Calculated properties

At the ωB97X-D3(BJ) level, gaseous PbMe (name: methyllead) shows an E$_{ZPE}$ of 0.918 eV, a lowest harmonic wavenumber ν̃_min of 442 cm^-1 and a max. harmonic vib. freq. of 3143 cm^-1.
At the PBE0-D3(BJ)/SMD//B3LYP-D4 level, Ga–P oxidation by H$_2$O$_2$(aq) in GaP modeled as the GaCl$_2$(H$_2$O)-PH$_2$ cluster (stepwise oxidative pathway, 1 M etchant, 3 added explicit waters) (remark: this method missed its lab check; includes the metal's uptake of water; the metal may hold too few waters) shows a ΔG‡ of TS4 (Ga–P bond scission) measured from the separated reactants at 25 °C of -296.4 kJ/mol and a relative free energy of the product complex (PC) at 25 °C, with the sum of the isolated reactants set to zero of -333.5 kJ/mol.
At the BEEF-vdW on rev-vdW-DF2 geometries level, an ordered monolayer of the phosphonic acid C11H25O3P (R-PO(OH)2 → RPO3H* + H*, R = undecyl, H* on a surface anion) on bare (-111) surface of the monoclinic polymorph of HfO$_2$ (4.58 × 10¹⁴ molecules/cm², 2 per cell) (remark: this kind of calculation missed its lab check; such changes were mostly too negative; a proton has passed between the heads, so the equation gives their average form) shows a ΔWF upon coating (vacuum-level offset, band bending not included) of -1.22 eV.
At the r2SCAN+rVV10 level, a surface Ru atom (bonded to O and 9 Ru, and to Cl of the adsorbate; 1.1 Å below the adsorbate-free surface's top heavy atom; one of 2 alike) beside reacted WOCl4 (split into Cl3OW (on O and Ru) and Cl (on Ru)) on O(2×2)/Ru(0001) surface with hcp-site O at 1/4 ML coverage (adsorbed at an areal density of 0.99/nm²) (remark: other products may be lower) shows a Ru-O bond distance of 2.08 Å, a minimum Ru–Ru bond length of 2.57 Å, a d$_{max}$(Ru–Ru) of 2.87 Å and a distance from surface Ru to the bonded Cl atom of the adsorbate of 2.51 Å.